Computed values

PBEsol predicts that Sr₂RuNbO₆ [I4/m, no. 87] (-1.5% biaxial strain in the (001) plane) has a volume of 12.1 Å³ per atom.
PBEsol gives MgHfTa2O8 [C2] a hole mass (harmonic mean over directions) of 2.545 m_e.
PBE gives TiZn2 [P63/mmc] (on the lattice of TiMn2) a mean distance to the nearest neighbour of 2.475 Å and a mean distance from the Zn site to its 6 nearest neighbours of 2.384 Å.
PBE+D3(BJ) gives TiSSe [P3m1, no. 156] an elastic constant C13 of 14.93 GPa, an elastic constant C33 of 52.97 GPa and an elastic constant C44 of 20.23 GPa.
MACE-MPA-0 (machine-learned potential) gives Al₂RuFeO₆ [R3, no. 146] a lowest optical phonon at the zone centre (negative if imaginary) of 155.3 cm⁻¹.
PBEsol gives In₂AlP₃ [I4̄m2, no. 119] a volume of 23.6 Å³ per atom.
PBE predicts that Cd₃In₂SnO₈ [Cm, no. 8] has a calculated band gap of 0.00 eV.
PBEsol predicts that Zr6FeTe2 [P-62m] (-1.5% uniaxial strain along [1-100]) has a volume of 20.4 Å³ per atom.
rev-vdW-DF2 gives GeSb2SeTe3 [Cm] (-2% biaxial strain in the (010) plane) a lattice constant a of 26.74 Å, a lattice constant b of 4.267 Å, a lattice constant c of 7.150 Å, a density of 6.354 g/cm³, a mean distance to the nearest neighbour of 2.888 Å and a shortest distance from Te to its first shell of neighbours of 2.833 Å.
PBE+U predicts that VTaO₄ [I4₁md, no. 109] has a formation energy of -3.05 eV per atom.
PBEsol gives NiCuAl [P3m1, no. 156] a density of states within about 0.2 eV of the Fermi level of 0.532 states/eV per atom, a mean Fermi velocity of 4.898 10⁵ m/s, a shear modulus (Hill average) of 58.49 GPa, a Young's modulus (Hill average) of 155.3 GPa, an elastic constant C11 of 230.1 GPa and an elastic constant C12 of 107.4 GPa.
rev-vdW-DF2 gives NbS₂ [P3̄m1, no. 164] a bulk modulus of 49 GPa. As measured, NbS2 (phase not stated) has a bulk modulus of 57 GPa.
r²SCAN predicts that ZrVO₄ [Pmc2₁, no. 26] (remark: doubtful: it includes the strain energy of another functional's geometry) has a formation energy of -3.01 eV per atom.
TPSS predicts that Be2Hf2AlSb [P-6m2] has a density of states within about 0.2 eV of the Fermi level of 0.158 states/eV per atom.
PET-OMat-S (machine-learned potential) gives AgCuAu₂Sn₂ [Cmcm, no. 63] (+1.2% biaxial strain in the (001) plane) a volume of 20.1 Å³ per atom.
PET-OMat-S (machine-learned potential) predicts that CsPbBr₂I [Imma, no. 74] (C2/m order) has a bulk modulus of 18 GPa.
PBE gives Ta₃NbN₄O₄ [Cm, no. 8] (-3% biaxial strain in the (100) plane) an energy relative to the unstrained cell of 25.55 meV/atom and a mean in-plane stress, positive in tension of -9.714 GPa.
PBEsol predicts that VC [Fm3̄m, no. 225] (on the lattice of TaC) has a bulk modulus of 109 GPa.
PBE predicts that ordered Sn₀.₅Ge₀.₅O₂ [Cmmm, no. 65] (-3% uniaxial strain along [001]) has a lowest optical phonon at the zone centre (negative if imaginary) of 41.94 cm⁻¹.
LDA gives RbFePBr [Cc] (+3% uniaxial strain along [001]) (remark: doubtful) a density of states within about 0.2 eV of the Fermi level of 0.660 states/eV per atom.
PBE gives HfZr₂NbSe₈ [Pmm2, no. 25] (remark: doubtful) a density of states within about 0.4 eV of the Fermi level of 0.383 states/eV per atom.
PBE predicts that BaF₂ [Fm3̄m, no. 225] (on the lattice of SrF2) has a calculated band gap of 7.55 eV. In the lab, unstrained BaF2 (fluorite, Fm-3m) shows a band gap of 10.59 eV (low temperature).
GFN1-xTB (tight binding) predicts that In₃GaAl₂P₆ [P3m1, no. 156] (+2.25% shear strain between [11-20] and [0001]) has an energy relative to the unstrained cell of 1.015 meV/atom and a shear stress of 0.601 GPa.
PBE gives Ge₂HfN₄ [Pm, no. 6] (+4.5% biaxial strain in the (010) plane, other dimensions held) (remark: doubtful) a hole mass (harmonic mean over directions) of 1.052 m_e.